r²SCAN+rVV10 predicts that a surface Al atom (bonded to H and 3 N; 0.1 Å above the adsorbate-free surface's top heavy atom) beside reacted H2 (split into H (on N) and H (on Al)) on clean AlN(101̄0) slab (coverage 1.08 per nm²) (remark: other products may be lower) has a bond length Al-H of 1.62 Å, a shortest bond length Al-N of 1.83 Å and a longest bond length Al-N of 1.95 Å. r²SCAN+rVV10 predicts that an Al atom (bonded to H and 2 C) of gaseous hydridodimethylaluminium (AlHMe2) (isolated molecule) has a bond length Al-H of 1.59 Å and a bond length Al-C of 1.95 Å.